Relaxed structures from a DFT study of Nb on Si's site at the 30° Shockley partial in Si (Fd-3m)

They can include metastable forms and reference structures, such as a clean host or a free molecule. Learned potentials proposed many of the starting structures, and made any amorphous part.

The defect in the dipole's cell (NbSi575, net moment 1 μB), relaxed in r2SCAN:
576
Lattice="20.5541 -18.8822 0.9265 19.5229 18.8822 -0.7957 0 0 15.3992" pbc="T T T"
Si 12.006 9.03 -0.316
Si 27.558 9.823 -0.266
Si 16.5 5.894 -0.151
Si 25.382 6.668 -0.176
Si 25.357 9.017 -0.185
Si 14.242 9.812 -0.201
Si 14.261 12.179 -0.18
Si 16.548 3.54 -0.085
Si 23.226 3.529 -0.072
Si 23.172 5.881 -0.125
Si 18.727 6.669 -0.123
Si 18.708 9.025 -0.138
Si 20.931 9.806 -0.134
Si 20.939 12.162 -0.105
Si 23.158 12.946 -0.132
Si 16.503 12.954 -0.115
Si 23.193 15.302 -0.066
Si 21.019 2.741 -0.047
Si 16.56 15.313 -0.042
Si 18.802 16.105 -0.017
Si 12.378 -0.409 0.139
Si 18.912 -0.394 0.082
Si 14.549 0.393 0.067
Si 21.118 0.387 0.061
Si 12.418 -2.776 0.265
Si 25.758 -2.747 0.253
Si 28.09 -6.66 0.405
Si 10.283 -6.035 0.434
Si 10.281 -3.727 0.435
Si 30.329 -3.443 0.445
Si 30.325 -5.835 0.505
Si 8.044 -6.728 0.555
Si 5.878 -2.779 0.67
Si 32.6 -2.715 0.829
Si 5.954 -0.399 0.848
Si 3.789 0.398 0.936
Si 39.551 -0.409 1.066
Si 37.361 0.397 1.119
Si 4.071 2.748 1.153
Si 6.336 3.525 1.242
Si 32.821 -0.374 1.282
Si 6.383 5.891 1.317
Si 33.115 3.608 1.433
Si 33.133 5.947 1.478
Si 8.632 6.647 1.518
Si 28.699 6.716 1.608
Si 28.68 9.053 1.628
Si 10.886 9.842 1.577
Si 9.186 -0.626 1.716
Si 10.952 2.694 1.681
Si 30.907 2.874 1.651
Si 13.139 5.881 1.681
Si 26.504 5.894 1.737
Si 15.362 9.033 1.739
Si 13.175 3.518 1.762
Si 26.548 3.541 1.788
Si 19.843 5.881 1.811
Si 15.369 6.672 1.76
Si 22.06 6.663 1.801
Si 22.037 9.016 1.788
Si 17.593 9.81 1.785
Si 24.252 9.797 1.75
Si 24.253 12.146 1.775
Si 17.608 12.17 1.813
Si 19.837 12.952 1.829
Si 28.83 -0.378 1.944
Si 24.478 0.39 1.939
Si 24.35 2.743 1.852
Si 17.677 2.752 1.86
Si 19.897 3.527 1.868
Si 19.887 15.309 1.901
Si 22.113 16.104 1.883
Si 15.594 -0.396 2.04
Si 22.273 -0.4 1.977
Si 11.245 0.368 2.037
Si 17.797 0.402 1.998
Si 17.965 -16.116 2.095
Si 20.191 -15.321 2.077
Si 20.241 -12.963 2.148
Si 20.175 -3.531 2.112
Si 15.72 -2.75 2.125
Si 22.394 -2.753 2.119
Si 15.821 -12.157 2.203
Si 22.472 -12.182 2.167
Si 15.817 -9.807 2.227
Si 22.485 -9.819 2.19
Si 18.034 -9.025 2.191
Si 18.013 -6.672 2.179
Si 24.709 -6.679 2.225
Si 13.564 -5.903 2.239
Si 20.231 -5.887 2.169
Si 13.522 -3.55 2.19
Si 26.902 -3.527 2.22
Si 11.376 -9.065 2.342
Si 24.722 -9.042 2.251
Si 26.941 -5.891 2.303
Si 9.168 -2.885 2.327
Si 29.126 -2.704 2.301
Si 30.891 0.614 2.262
Si 29.215 -9.853 2.398
Si 11.37 -6.727 2.369
Si 31.453 -6.657 2.464
Si 6.941 -5.959 2.499
Si 6.96 -3.621 2.546
Si 33.702 -5.903 2.662
Si 33.745 -3.539 2.737
Si 7.256 0.362 2.697
Si 36.013 -2.773 2.817
Si 2.717 -0.41 2.858
Si 0.526 0.395 2.911
Si 36.29 -0.418 3.037
Si 34.125 0.383 3.13
Si 7.48 2.703 3.151
Si 34.199 2.764 3.308
Si 32.026 6.715 3.423
Si 9.749 3.433 3.536
Si 29.791 3.716 3.543
Si 9.757 5.824 3.477
Si 29.786 6.024 3.543
Si 11.998 9.031 3.533
Si 11.991 6.65 3.578
Si 27.579 9.808 3.584
Si 14.318 2.738 3.728
Si 27.653 2.768 3.714
Si 16.495 5.886 3.7
Si 23.183 5.882 3.722
Si 18.722 6.666 3.728
Si 25.393 6.672 3.671
Si 18.708 9.023 3.712
Si 25.367 9.022 3.664
Si 14.235 9.816 3.651
Si 20.931 9.807 3.716
Si 14.254 12.185 3.676
Si 20.945 12.164 3.743
Si 23.167 12.949 3.716
Si 16.496 12.955 3.741
Si 27.696 0.4 3.84
Si 21.027 2.743 3.801
Si 16.543 3.529 3.767
Si 23.235 3.528 3.775
Si 16.547 15.315 3.818
Si 23.215 15.306 3.779
Si 18.788 16.105 3.84
Si 18.95 -0.378 3.912
Si 25.524 -0.4 3.913
Si 14.437 0.388 3.948
Si 21.16 0.39 3.899
Si 21.278 -16.121 3.993
Si 16.883 -15.315 4.044
Si 23.528 -15.348 4.009
Si 16.842 -3.533 4.048
Si 19.044 -2.726 4.012
Si 12.225 -0.428 4.046
Si 16.916 -12.958 4.109
Si 23.593 -12.998 4.075
Si 19.137 -12.174 4.082
Si 19.136 -9.818 4.114
Si 14.689 -9.026 4.149
Si 21.356 -9.027 4.101
Si 21.348 -6.669 4.106
Si 16.894 -5.886 4.1
Si 23.575 -5.899 4.134
Si 23.524 -3.542 4.067
Si 12.412 -2.774 4.122
Si 25.744 -2.747 4.107
Si 25.826 -12.194 4.159
Si 12.491 -9.835 4.237
Si 25.873 -9.826 4.176
Si 14.684 -6.677 4.151
Si 28.105 -9.041 4.295
Si 28.095 -6.661 4.253
Si 10.242 -5.916 4.291
Si 10.223 -3.555 4.298
Si 30.345 -3.452 4.288
Si 8.044 -6.728 4.406
Si 30.333 -5.84 4.35
Si 5.918 -2.795 4.513
Si 6.133 -0.434 4.636
Si 32.629 -2.734 4.658
Si 3.926 0.385 4.744
Si 30.935 0.611 4.718
Si 32.985 -0.405 5.027
Si 39.492 -0.409 4.957
Si 37.299 0.395 5.022
Si 4.088 2.748 5.001
Si 6.349 3.515 5.077
Si 6.392 5.883 5.16
Si 33.133 3.612 5.253
Si 33.14 5.95 5.324
Si 30.932 2.864 5.373
Si 8.637 6.645 5.364
Si 10.881 9.843 5.431
Si 10.923 2.68 5.545
Si 13.129 5.87 5.534
Si 28.696 6.72 5.507
Si 28.684 9.057 5.505
Si 13.159 3.503 5.616
Si 26.542 3.545 5.639
Si 26.5 5.898 5.594
Si 15.362 6.663 5.609
Si 22.063 6.663 5.646
Si 15.358 9.026 5.585
Si 22.037 9.015 5.636
Si 17.591 9.805 5.633
Si 24.252 9.795 5.599
Si 24.249 12.143 5.629
Si 28.987 -0.359 5.693
Si 17.683 2.75 5.709
Si 24.345 2.745 5.71
Si 19.901 3.528 5.715
Si 19.846 5.882 5.658
Si 17.611 12.165 5.659
Si 19.841 12.951 5.676
Si 19.894 15.308 5.743
Si 22.122 16.105 5.723
Si 15.63 -0.397 5.845
Si 17.825 0.399 5.823
Si 24.444 0.391 5.834
Si 20.183 -15.321 5.933
Si 22.563 -9.879 5.935
Si 20.157 -3.499 5.947
Si 22.247 -0.402 5.857
Si 17.954 -16.118 5.954
Si 20.242 -12.964 5.995
Si 15.825 -12.152 6.047
Si 22.488 -12.221 5.994
Si 17.994 -9.016 6.019
Si 17.999 -6.663 6.029
Si 20.202 -5.844 5.992
Si 13.53 -3.554 6.039
Si 15.727 -2.75 5.967
Si 22.388 -2.755 5.972
Si 11.089 0.348 5.987
Si 15.788 -9.801 6.062
Si 24.761 -9.04 6.089
Si 24.715 -6.676 6.07
Si 13.571 -5.907 6.082
Si 26.949 -5.881 6.149
Si 26.919 -3.512 6.065
Si 29.155 -2.691 6.136
Si 11.382 -9.068 6.172
Si 11.375 -6.731 6.17
Si 29.211 -9.854 6.252
Si 31.447 -6.656 6.318
Si 9.142 -2.875 6.305
Si 6.935 -5.962 6.354
Si 6.943 -3.625 6.424
Si 33.692 -5.896 6.521
Si 33.731 -3.528 6.603
Si 35.994 -2.764 6.677
Si 2.778 -0.409 6.656
Si 0.586 0.398 6.721
Si 7.091 0.391 6.651
Si 36.152 -0.401 6.934
Si 9.142 -0.623 6.96
Si 33.943 0.417 7.043
Si 7.451 2.721 7.022
Si 34.154 2.777 7.165
Si 9.75 5.83 7.332
Si 32.03 6.717 7.271
Si 9.734 3.441 7.393
Si 29.852 3.545 7.379
Si 29.831 5.905 7.386
Si 11.987 6.651 7.429
Si 11.998 9.031 7.382
Si 27.564 9.823 7.434
Si 16.501 5.891 7.549
Si 25.383 6.669 7.523
Si 25.361 9.017 7.514
Si 14.237 9.812 7.498
Si 14.26 12.179 7.52
Si 27.852 0.421 7.633
Si 14.331 2.738 7.574
Si 27.662 2.766 7.556
Si 16.55 3.536 7.615
Si 23.227 3.529 7.627
Si 23.173 5.881 7.574
Si 18.727 6.668 7.577
Si 18.708 9.024 7.562
Si 20.931 9.805 7.565
Si 20.939 12.162 7.594
Si 23.159 12.947 7.568
Si 16.502 12.954 7.584
Si 23.193 15.303 7.634
Si 25.639 -0.391 7.732
Si 21.019 2.741 7.653
Si 16.559 15.313 7.658
Si 18.802 16.106 7.682
Si 21.291 -16.116 7.838
Si 12.379 -0.41 7.839
Si 18.91 -0.39 7.781
Si 14.55 0.391 7.767
Si 21.118 0.387 7.761
Si 16.856 -15.327 7.898
Si 23.535 -15.332 7.861
Si 23.594 -12.975 7.935
Si 19.128 -12.2 7.933
Si 21.326 -6.513 7.942
Si 16.835 -3.531 7.904
Si 23.539 -3.53 7.916
Si 19.041 -2.741 7.879
Si 16.901 -12.972 7.96
Si 25.834 -12.2 8.006
Si 18.998 -9.853 7.964
Si 25.863 -9.832 8.037
Si 14.698 -9.029 8.013
Nb 21.378 -9.026 7.981
Si 14.675 -6.68 8.007
Si 16.884 -5.884 7.956
Si 23.601 -5.89 7.986
Si 12.42 -2.778 7.964
Si 25.764 -2.74 7.954
Si 12.487 -9.819 8.093
Si 28.09 -6.661 8.105
Si 10.286 -6.036 8.134
Si 10.283 -3.728 8.135
Si 30.329 -3.444 8.145
Si 28.095 -9.042 8.151
Si 30.324 -5.835 8.204
Si 8.047 -6.728 8.254
Si 5.877 -2.777 8.37
Si 32.599 -2.716 8.529
Si 5.953 -0.396 8.548
Si 3.789 0.404 8.64
Si 39.552 -0.409 8.766
Si 37.361 0.397 8.819
Si 4.068 2.756 8.863
Si 6.336 3.525 8.944
Si 32.82 -0.376 8.983
Si 6.384 5.89 9.021
Si 33.115 3.608 9.132
Si 33.133 5.947 9.178
Si 8.632 6.647 9.22
Si 28.7 6.716 9.308
Si 28.684 9.054 9.33
Si 10.883 9.842 9.28
Si 9.186 -0.626 9.415
Si 10.951 2.694 9.38
Si 30.906 2.874 9.352
Si 13.138 5.881 9.38
Si 26.505 5.895 9.437
Si 15.359 9.032 9.437
Si 24.253 9.797 9.449
Si 13.174 3.518 9.462
Si 26.549 3.542 9.487
Si 19.843 5.881 9.51
Si 15.369 6.67 9.458
Si 22.061 6.663 9.5
Si 22.038 9.016 9.487
Si 17.591 9.81 9.483
Si 24.253 12.145 9.474
Si 17.607 12.169 9.512
Si 19.837 12.952 9.528
Si 28.831 -0.377 9.643
Si 24.479 0.391 9.639
Si 17.679 2.749 9.562
Si 24.35 2.744 9.552
Si 19.897 3.527 9.567
Si 19.887 15.309 9.6
Si 22.112 16.104 9.582
Si 15.594 -0.397 9.741
Si 22.273 -0.4 9.676
Si 11.246 0.368 9.736
Si 17.799 0.398 9.704
Si 17.965 -16.116 9.794
Si 20.192 -15.318 9.777
Si 20.161 -3.502 9.829
Si 22.392 -2.753 9.82
Si 15.721 -2.75 9.828
Si 20.246 -12.96 9.852
Si 15.821 -12.154 9.903
Si 22.49 -12.215 9.877
Si 15.788 -9.804 9.943
Si 17.995 -9.016 9.913
Si 18.003 -6.662 9.88
Si 24.716 -6.684 9.932
Si 13.566 -5.904 9.942
Si 20.209 -5.848 9.891
Si 13.524 -3.551 9.891
Si 26.905 -3.526 9.921
Si 22.593 -9.871 10.016
Si 11.382 -9.065 10.048
Si 24.786 -9.046 9.979
Si 26.945 -5.89 10.004
Si 9.169 -2.886 10.026
Si 29.128 -2.703 10.001
Si 30.891 0.615 9.963
Si 29.211 -9.852 10.106
Si 11.372 -6.727 10.07
Si 31.453 -6.657 10.163
Si 6.941 -5.959 10.198
Si 6.961 -3.621 10.245
Si 33.701 -5.903 10.362
Si 33.745 -3.539 10.437
Si 7.257 0.362 10.397
Si 36.013 -2.773 10.516
Si 2.717 -0.41 10.559
Si 0.526 0.397 10.611
Si 36.29 -0.418 10.737
Si 34.126 0.383 10.83
Si 7.48 2.702 10.852
Si 34.2 2.765 11.007
Si 32.026 6.716 11.123
Si 9.75 3.432 11.237
Si 29.791 3.716 11.243
Si 9.757 5.824 11.178
Si 29.786 6.024 11.244
Si 11.998 9.031 11.234
Si 11.991 6.65 11.279
Si 27.579 9.808 11.284
Si 14.318 2.738 11.428
Si 27.653 2.768 11.414
Si 16.495 5.887 11.4
Si 23.183 5.882 11.422
Si 18.722 6.666 11.427
Si 25.393 6.672 11.37
Si 18.708 9.023 11.41
Si 25.366 9.022 11.363
Si 14.235 9.816 11.35
Si 20.931 9.806 11.414
Si 14.254 12.185 11.375
Si 20.945 12.163 11.441
Si 23.167 12.948 11.415
Si 16.496 12.955 11.44
Si 27.696 0.401 11.54
Si 21.027 2.743 11.501
Si 16.543 3.53 11.467
Si 23.235 3.528 11.475
Si 16.547 15.315 11.517
Si 23.215 15.305 11.478
Si 18.788 16.106 11.539
Si 18.95 -0.379 11.625
Si 25.524 -0.399 11.613
Si 14.437 0.389 11.649
Si 21.16 0.39 11.599
Si 21.278 -16.118 11.695
Si 16.884 -15.314 11.743
Si 23.526 -15.342 11.729
Si 19.045 -2.727 11.741
Si 12.225 -0.428 11.746
Si 16.917 -12.957 11.808
Si 23.591 -12.989 11.806
Si 19.138 -12.172 11.782
Si 19.141 -9.816 11.807
Si 21.362 -9.024 11.832
Si 21.349 -6.668 11.799
Si 16.895 -5.886 11.807
Si 23.577 -5.898 11.834
Si 16.843 -3.533 11.755
Si 23.525 -3.541 11.766
Si 12.413 -2.774 11.822
Si 25.745 -2.746 11.807
Si 25.829 -12.193 11.865
Si 12.492 -9.835 11.95
Si 25.892 -9.825 11.911
Si 14.69 -9.026 11.875
Si 14.685 -6.677 11.857
Si 28.118 -9.04 12.017
Si 28.099 -6.66 11.956
Si 10.242 -5.916 11.992
Si 10.223 -3.555 11.999
Si 30.347 -3.45 11.989
Si 8.044 -6.728 12.106
Si 30.336 -5.838 12.051
Si 5.918 -2.797 12.212
Si 6.134 -0.436 12.336
Si 32.63 -2.732 12.359
Si 3.927 0.382 12.446
Si 30.935 0.611 12.418
Si 32.987 -0.402 12.728
Si 39.492 -0.408 12.656
Si 37.299 0.397 12.722
Si 4.09 2.743 12.709
Si 6.351 3.514 12.779
Si 6.392 5.883 12.864
Si 33.133 3.613 12.953
Si 33.14 5.95 13.023
Si 30.933 2.864 13.073
Si 8.638 6.644 13.067
Si 10.889 9.844 13.137
Si 10.924 2.68 13.245
Si 13.13 5.87 13.234
Si 28.695 6.72 13.207
Si 28.68 9.056 13.207
Si 13.159 3.503 13.316
Si 26.542 3.545 13.339
Si 26.499 5.897 13.294
Si 15.363 6.664 13.308
Si 22.062 6.663 13.346
Si 15.36 9.026 13.284
Si 22.036 9.015 13.335
Si 17.592 9.805 13.332
Si 24.25 9.795 13.298
Si 24.248 12.143 13.328
Si 28.987 -0.358 13.393
Si 24.344 2.744 13.41
Si 17.682 2.753 13.411
Si 19.9 3.528 13.414
Si 19.846 5.882 13.357
Si 17.611 12.164 13.359
Si 19.841 12.95 13.375
Si 19.893 15.307 13.442
Si 22.122 16.101 13.422
Si 15.63 -0.397 13.547
Si 17.823 0.403 13.529
Si 24.443 0.39 13.534
Si 20.184 -15.319 13.633
Si 22.247 -0.402 13.556
Si 17.955 -16.115 13.654
Si 20.237 -12.96 13.701
Si 15.826 -12.153 13.748
Si 22.468 -12.175 13.715
Si 18.037 -9.025 13.739
Si 18.012 -6.671 13.731
Si 20.229 -5.888 13.72
Si 13.529 -3.554 13.741
Si 20.172 -3.532 13.666
Si 15.726 -2.75 13.671
Si 22.39 -2.755 13.672
Si 11.088 0.349 13.686
Si 15.819 -9.805 13.778
Si 22.488 -9.812 13.753
Si 24.727 -9.035 13.798
Si 24.717 -6.671 13.774
Si 13.57 -5.906 13.786
Si 26.952 -5.879 13.848
Si 26.918 -3.511 13.765
Si 29.155 -2.69 13.835
Si 11.377 -9.068 13.877
Si 11.375 -6.731 13.872
Si 29.222 -9.855 13.964
Si 31.45 -6.655 14.019
Si 9.142 -2.875 14.004
Si 6.934 -5.963 14.053
Si 6.942 -3.626 14.123
Si 33.694 -5.896 14.221
Si 33.732 -3.528 14.303
Si 35.995 -2.764 14.377
Si 2.777 -0.414 14.354
Si 0.586 0.396 14.42
Si 7.092 0.39 14.35
Si 36.153 -0.4 14.633
Si 9.142 -0.623 14.66
Si 33.946 0.421 14.743
Si 7.454 2.719 14.722
Si 34.159 2.783 14.865
Si 9.752 5.828 15.032
Si 32.029 6.716 14.971
Si 9.737 3.44 15.093
Si 29.851 3.543 15.079
Si 29.831 5.904 15.086
Si 11.989 6.65 15.13
Si 27.85 0.418 15.333
Si 14.331 2.74 15.274
Si 27.66 2.764 15.256
Si 25.637 -0.397 15.431
Si 21.29 -16.117 15.537
Si 16.862 -15.317 15.598
Si 23.531 -15.327 15.561
Si 23.583 -12.964 15.636
Si 19.132 -12.173 15.634
Si 16.838 -3.536 15.603
Si 23.531 -3.536 15.614
Si 19.045 -2.748 15.578
Si 16.909 -12.959 15.661
Si 25.827 -12.195 15.706
Si 19.143 -9.816 15.662
Si 25.847 -9.825 15.735
Si 14.704 -9.032 15.712
Si 21.368 -9.031 15.669
Si 14.68 -6.682 15.707
Si 21.353 -6.672 15.652
Si 16.891 -5.891 15.655
Si 23.581 -5.894 15.682
Si 12.49 -9.82 15.793
Si 28.088 -9.041 15.851
